{"formula": "complexation equilibrium [Ni(H2O)6]²⁺ + C3H5O3⁻ ⇌ [Ni(C3H5O3)(H2O)4]⁺ + 2 H2O in water", "case": "ligand, in any protonation state: L-lactate", "xc": "PBE0-D3(BJ)/SMD//B3LYP-D4 with 12 explicit outer waters", "remark": "the same calculation in ωB97M-V/SMD missed its lab check; the method's mean absolute error on like measurements is 2.2 log units", "log10 of the stability constant at 25 °C": 7.2}